Calculated properties

formula & symmetry & functional & remark & top zone-centre optical mode [cm-1] \\
\hline
Au4SnSb & P4mm, tetragonal & r2SCAN & without LO-TO splitting & 152 \\